First-principles data

- an antiparallel bilayer of CdCl2 on SnSe2 in AbC CbA stacking, sites lettered from the bottom, anions in capitals, strained to a common lattice: optB86b-vdW (remark: not checked against measurements; sensitive to the choice of valence shells) relative energy ΔE (reference: AbC AcB stacking) 66.16 meV per unit cell, interlayer gap Δz between the interfacial atomic planes 3.710 Å
- ZrSSe/ZrS2 van der Waals bilayer midway between AbC AcB and AbC BaC stacking, upper ZrSSe layer with S facing ZrS2, Se facing vacuum and Zr in between, sites lettered from the bottom, anions in capitals, strained to a common lattice: r²SCAN+rVV10 (remark: not checked against measurements) relative energy ΔE (reference: AbC AcB stacking) 11.65 meV per unit cell, interlayer gap Δz between the interfacial atomic planes 3.149 Å, electrostatic potential offset between vacuum plateaus (top minus bottom) -48.9 mV
- PtSSe/HfS2 van der Waals bilayer midway between AbC AcB and AbC BaC stacking, upper PtSSe layer with Se facing HfS2, S facing vacuum and Pt in between, sites lettered from the bottom, anions in capitals, strained to a common lattice: HSE06-D3(BJ) on r²SCAN+rVV10 geometries (remark: not checked against measurements; sensitive to the layer spacing, which this method didn't relax) relative energy ΔE (reference: AbC AcB stacking) 31.97 meV per unit cell
- AbC CbA-stacked SnSSe/SnS2 heterobilayer with SnSSe on top, ordered Se-Sn-S from the bottom, sites lettered from the bottom, anions in capitals, strained to a common lattice: DFT (LDA) (remark: not checked against measurements) relative energy ΔE (reference: AbC AcB stacking) 87.97 meV per unit cell, interlayer gap Δz between the interfacial atomic planes 3.704 Å, electrostatic potential offset between vacuum plateaus (top minus bottom) -318.8 mV
- a bilayer of ZrSSe (S-Zr-Se from the bottom) on SnSe2 in AbC BaC stacking, sites lettered from the bottom, anions in capitals, strained to a common lattice: optB86b-vdW (remark: not checked against measurements; sensitive to the choice of valence shells) relative energy ΔE (reference: AbC AcB stacking) -13.07 meV per unit cell, interlayer gap Δz between the interfacial atomic planes 2.995 Å
- bilayer with PtSe2 below and ZrSSe above, AbC BaC stacking, ZrSSe layered Se-Zr-S from the bottom, sites lettered from the bottom, anions in capitals, strained to a common lattice: HSE06-D3(BJ) on r²SCAN+rVV10 geometries (remark: not checked against measurements; sensitive to the layer spacing, which this method didn't relax) relative energy ΔE (reference: AbC AcB stacking) -20.81 meV per unit cell
- bilayer of HfSSe (S-Hf-Se from the bottom) with its upper layer shifted 7/12 of the cell's long diagonal from AbC CbA stacking, sites lettered from the bottom, anions in capitals, AbC AcB is at 1/3: r²SCAN+rVV10 (remark: not checked against measurements) relative energy ΔE (reference: AbC AcB stacking) 4.54 meV per unit cell, interlayer gap Δz between the interfacial atomic planes 3.193 Å, electrostatic potential offset between vacuum plateaus (top minus bottom) -122.2 mV
- bilayer of BiTeCl (Cl-Bi-Te from the bottom) on BiTeCl (Te-Bi-Cl from the bottom) midway between AbC AcB and AbC BaC stacking, sites lettered from the bottom, anions in capitals: rev-vdW-DF2 (remark: not checked against measurements; sensitive to the choice of valence shells) relative energy ΔE (reference: AbC AcB stacking) 24.33 meV per unit cell, interlayer gap Δz between the interfacial atomic planes 2.873 Å
- an antiparallel bilayer of CdI2-type ZnI2 with its upper layer shifted 5/12 of the cell's long diagonal from AbC CbA stacking, sites lettered from the bottom, anions in capitals, AbC AcB is at 1/3: r²SCAN+rVV10 (remark: not checked against measurements) relative energy ΔE (reference: AbC AcB stacking) 7.49 meV per unit cell, interlayer gap Δz between the interfacial atomic planes 3.640 Å, electrostatic potential offset between vacuum plateaus (top minus bottom) 1.4 mV
- AbC CbA-derived HfSSe/HfSe2 bilayer with the upper HfSSe layer translated by 7/12 of the long diagonal, S-Hf-Se from the bottom, sites lettered from the bottom, anions in capitals, strained to a common lattice, AbC AcB is at 1/3: r²SCAN+rVV10 (remark: not checked against measurements) relative energy ΔE (reference: AbC AcB stacking) 6.31 meV per unit cell, interlayer gap Δz between the interfacial atomic planes 3.193 Å, electrostatic potential offset between vacuum plateaus (top minus bottom) -81.6 mV
- bilayer of BiTeI (Te-Bi-I from the bottom) in AbC BaC stacking, sites lettered from the bottom, anions in capitals: DFT (LDA) (remark: not checked against measurements) relative energy ΔE (reference: AbC AcB stacking) -5.03 meV per unit cell, interlayer gap Δz between the interfacial atomic planes 2.999 Å, electrostatic potential offset between vacuum plateaus (top minus bottom) -685.9 mV, interlayer shear mode frequency in the rigid-layer approximation 14.0 cm⁻¹, interlayer breathing mode frequency in the rigid-layer approximation 24.1 cm⁻¹
- bilayer with SnS2 below and ZrSSe above, AbC BaC stacking, ZrSSe layered S-Zr-Se from the bottom, sites lettered from the bottom, anions in capitals, strained to a common lattice: r²SCAN+rVV10 (remark: not checked against measurements) relative energy ΔE (reference: AbC AcB stacking) -13.29 meV per unit cell, interlayer gap Δz between the interfacial atomic planes 3.021 Å, electrostatic potential offset between vacuum plateaus (top minus bottom) -55.3 mV, interlayer shear mode frequency in the rigid-layer approximation 18.2 cm⁻¹, interlayer breathing mode frequency in the rigid-layer approximation 34.3 cm⁻¹, net number of electrons transferred per unit area from the lower layer to the upper layer -0.30 ×10¹² cm⁻²